At the DFT-PBE level, an As2 Hf3 S3(10$\bar{1}$0) slab (P$\bar{6}$2m, no. 189) (t$_{film}$ = 18.6 Å) shows a mean nearest-neighbor separation of 2.527 Å, a slab thickness between the outermost nuclei of 16.95 Å and a separation of the closest pair of atoms of 2.304 Å. At the DFT-PBEsol level, a Cu1 In2 P1 S2(100) slab (I$\bar{4}$m2, no. 119) (t$_{film}$ = 6.0 Å) shows a mean nearest-neighbor separation of 2.375 Å, a slab thickness between the outermost nuclei of 4.622 Å and a separation of the closest pair of atoms of 2.229 Å.